DFT results

Within r²SCAN, Hf2NTi (space group P63/mmc, no. 194) is found to have a V/N of 16.2 Å^3/atom.
Within r²SCAN, Lu4NbSi4V3 (space group I-42m, no. 121) (remark: doubtful) is found to have a V/N of 18.3 Å^3/atom.
C5V2W3 (space group P-6m2, no. 187) was studied in r2SCAN-L, where its average DOS within approximately ±0.2 eV of the Fermi level equals 0.552 states/eV per atom.
Within N12, Cu2GaInTe4 (space group I-42m, no. 121) (under biaxial strain of +0.5% in the (001) plane) is found to have a V/N of 28.6 Å^3/atom.
CuMoTaV (space group F-43m, no. 216) was studied in PBEsol, where its E_f equals 0.13 eV/atom.
CaFeGe2Ir (space group F222, no. 22) was studied in r²SCAN, where its V/N equals 17.6 Å^3/atom.
CsCl-type CoTi (under +4.5% shear between [001] and [110]) was studied in HSE06, where its average DOS within approximately ±0.2 eV of the Fermi level equals 0.306 states/eV per atom, its spin polarization near the Fermi level equals 59.30 % and its largest on-site spin moment equals 1.678 Bohr magnetons.
Within SevenNet-l3i5+D3(BJ) (machine-learned potential), Ag2O3 (space group Fdd2) (+1.5% uniaxial strain along [001]) is found to have a lowest optical-branch frequency at the BZ center (negative for an imaginary mode) of 92.52 cm^-1.
Within r²SCAN, SnSSe (space group I41md) (+1.5% uniaxial strain along [110]) (remark: without LO-TO splitting) is found to have a top zone-centre optical mode of 303 cm^-1.
Mo2PSn (space group Pmn21, no. 31) was studied in r2SCAN+SOC, where its average DOS within approximately ±0.2 eV of the Fermi level equals 0.656 states/eV per atom.
Na2HgSnSe3S (space group P1) was studied in PBEsol, where its E_f equals -0.62 eV/atom.
Within r2SCAN+SOC, Co4Ni4AsP3 (space group I4mm) is found to have a theoretical band gap of 0.00 eV.
LuIn2GaO6 (space group P-6m2) was studied in PBEsol, where its E_f equals -2.11 eV/atom.
Within PET-OMAD-S (machine-learned potential), AlAsGa6Sb6 (space group Imm2, no. 44) (+0.5% strain applied along the [100] axis) (remark: without LO-TO splitting) is found to have a top zone-centre optical mode of 318 cm^-1.
Cs2F6GaRb (space group C2/m, no. 12) was studied in r²SCAN, where its E_f equals -3.07 eV/atom.
Ni3In2Ge (space group P6/mmm) (-2.4% biaxial strain in the (11-20) plane) was studied in PET-MAD-S 1.6 (machine-learned potential), where its lowest optical-branch frequency at the BZ center (negative for an imaginary mode) equals 46.47 cm^-1.
Ba3CaTe4 (space group P4/mmm, no. 123) was studied in DD-RSH-CAM, where its theoretical smallest direct gap equals 2.665 eV.
Within DD-r2SCANH, tetragonal scheelite BiVO4 (space group I41/a) (+1% biaxial strain in the (001) plane) is found to have a theoretical band gap of 3.53 eV.
LaYCu2O4 (space group P-3m1) was studied in PBEsol, where its V/N equals 16.4 Å^3/atom.
Within optB88-vdW, CsNa2CuO2 (space group I4/mmm) (remark: doubtful) is found to have a m_h* (harmonic average over directions) of 2.769 mₑ.
Within PBEsol, RuCu (space group Pmma) is found to have a K_0 of 235 GPa.
CuScTi (space group P4/nmm, no. 129) was studied in PBEsol, where its V/N equals 16.8 Å^3/atom.
CdGa2Te2Se2 (space group C2) was studied in HSE06 (remark: without LO-TO splitting), where its top zone-centre optical mode equals 240 cm^-1.
Within HSE06, CuPt2Y (space group I4/mmm, no. 139) is found to have an average DOS within approximately ±0.2 eV of the Fermi level of 0.255 states/eV per atom and a ⟨v_F⟩ of 8.116 10⁵ m/s.